When intermetallic La2PdGa3Al4 [P-4m2] is calculated with DFT-r2SCAN, the interband part of Im ε(ω) at a photon energy of 0.5 eV is 49, the interband part of Im ε(ω) at a photon energy of 0.75 eV is 49, the interband part of Im ε(ω) at a photon energy of 1 eV is 46, the interband part of Im ε(ω) at a photon energy of 1.25 eV is 40, the interband part of Im ε(ω) at a photon energy of 1.5 eV is 32 and the interband part of Im ε(ω) at a photon energy of 2 eV is 27. When intermetallic BaRhIn3Sn [Pmma] is calculated with DFT-r2SCAN, the interband part of Im ε(ω) at a photon energy of 0.5 eV is 21, the interband part of Im ε(ω) at a photon energy of 0.75 eV is 22, the interband part of Im ε(ω) at a photon energy of 1 eV is 29, the interband part of Im ε(ω) at a photon energy of 1.25 eV is 43, the interband part of Im ε(ω) at a photon energy of 1.5 eV is 34 and the interband part of Im ε(ω) at a photon energy of 2 eV is 24. We ran r2SCAN+rVV10 on Bi2SbTe3 [P-3m1] and found that its interband part of Im ε(ω) at a photon energy of 3 eV is 16 and its interband part of Im ε(ω) at a photon energy of 5 eV is 2.5. When Mo2Ni5Ir2 [P-1] is calculated with DFT-r2SCAN, the interband part of Im ε(ω) at a photon energy of 3 eV is 26 and the interband part of Im ε(ω) at a photon energy of 5 eV is 7.8.